Computed values

TiSHCl (space group #160), +1.6% biaxial strain in the (0001) plane, other dimensions held / CHGNet 0.3.0+D3(BJ) (machine-learned potential) / E<sub>strain</sub> 3.782 meV/atom / mean biaxial stress (tension positive) 2.809 GPa